Task: estimate the HSE06 result for Ag2GeCdCl6 (R3).
Answer: computed band gap 3.62 eV